PBEsol on HSE06 geometries gives Cr on B's site in BN (space group F-43m) (charge -2, spin 5/2, about Td symmetry, nucleus: N with 4 B at 1.53 to 1.58 Å, 4.0 Å from the atom with the most spin, mean of 12 alike) an a_iso(¹⁴N) of 2.56 MHz, an axial part b of the ¹⁴N hyperfine interaction (A∥ = a_iso + 2b) of 0.15 MHz, a ¹⁴N nuclear quadrupole coupling constant of -0.54 MHz and a Voronoi spin population of the atom of 0.012 electrons.

PBEsol on HSE06 geometries predicts that the (Va_Ga–Mn_Ga) defect complex in gallium nitride (charge -2, spin 3/2, about Cs symmetry, nucleus: N with 1 Mn at 1.72 Å and 2 Ga at 1.94 Å, 1.72 Å from the atom with the most spin) (remark: may be spin-contaminated) has an a_iso(¹⁴N) of -4.27 MHz, an axial part b of the ¹⁴N hyperfine interaction (A∥ = a_iso + 2b) of -1.67 MHz, a ¹⁴N nuclear quadrupole coupling constant of -0.51 MHz and a Voronoi spin population of the atom of -0.093 electrons.

PBEsol on HSE06 geometries predicts that the (Y_Al–Be_Al) defect complex in aluminum nitride (charge 0, spin 1/2, about C1 symmetry, nucleus: N with 4 Al at 1.85 to 1.90 Å, 2.83 Å from the atom with the most spin) has an a_iso(¹⁴N) of 0.35 MHz, an axial part b of the ¹⁴N hyperfine interaction (A∥ = a_iso + 2b) of 1.67 MHz, a ¹⁴N nuclear quadrupole coupling constant of -0.27 MHz and a Voronoi spin population of the atom of 0.029 electrons.

PBEsol on HSE06 geometries predicts that Rh on Si's site in β-Si3N4 (space group P63/m) (charge -2, spin 3/2, about Cs symmetry, nucleus: N with 3 Si at 1.74 to 1.76 Å, 2.95 Å from the atom with the most spin) has an a_iso(¹⁴N) of 3.94 MHz, an axial part b of the ¹⁴N hyperfine interaction (A∥ = a_iso + 2b) of 0.85 MHz, a ¹⁴N nuclear quadrupole coupling constant of -2.11 MHz and a Voronoi spin population of the atom of 0.053 electrons.

HSE predicts that Co_Si in disilicon dinitride oxide (space group Cmc2₁, #36) (charge -1, spin 2, about C1 symmetry, nucleus: N with 2 Si at 1.68 Å and 1 Co at 1.88 Å, 1.88 Å from the atom with the most spin, mean of 2 alike) has an a_iso(¹⁴N) of 8.19 MHz, an axial part b of the ¹⁴N hyperfine interaction (A∥ = a_iso + 2b) of -1.23 MHz, a ¹⁴N nuclear quadrupole coupling constant of -1.33 MHz, an EFG asymmetry parameter η of 0.42, a Voronoi spin population of the atom of 0.183 electrons and a spin-up minus spin-down s occupation in the atom's PAW sphere of 0.013 electrons.